First-principles data

According to rev-vdW-DF2, an atomically thin sheet of ordered Sn₀.₅Ge₀.₅Se₀.₂₅Te₀.₇₅ (Pm, monoclinic) (1L) has an orientationally averaged effective hole mass (harmonic average) of 0.109 m_e.

According to DFT (PBE), Mg₃Cd₃Zn₆Se₁₁S (P31m, trigonal) has an orientationally averaged effective hole mass (harmonic average) of 0.358 m_e.

At the revPBE level, HfTi2SiO8 (Pm) shows an orientationally averaged effective hole mass (harmonic average) of 1.863 m_e.

According to DFT (r2SCAN), magnesium scandium sulfide (MgSc₂S₄) (Fd3̄m, cubic) has an orientationally averaged effective hole mass (harmonic average) of 0.595 m_e.

According to PBE+D3(BJ), an atomically thin sheet of alpha-vanadia (Pmmn, orthorhombic) (1L) has an orientationally averaged effective hole mass (harmonic average) of 3.882 m_e.

According to DFT (PBE), ordered Ba₀.₅Sr₀.₅FCl (Imma, orthorhombic) has an orientationally averaged effective hole mass (harmonic average) of 1.495 m_e, a G_VRH of 18.57 GPa, an aggregate Young's modulus Y (VRH) of 48.67 GPa, a Γ-point frequency of the computational cell's topmost phonon branch of 296.4 cm^-1, an energy of mixing ΔE_mix (reference states: SrFCl and BaFCl, both in space group P4/nmm) of 10.55 meV atom⁻¹ and a Hill-averaged Poisson ratio of 0.311.

According to WC, SrBiSbO₆ (P312, trigonal) (remark: doubtful) has an orientationally averaged effective hole mass (harmonic average) of 3.556 m_e.

At the PBE+D3(BJ) level, an atomically thin sheet of AgSbBr₄ (P2/m, monoclinic) (2L) shows an orientationally averaged effective hole mass (harmonic average) of 1.353 m_e.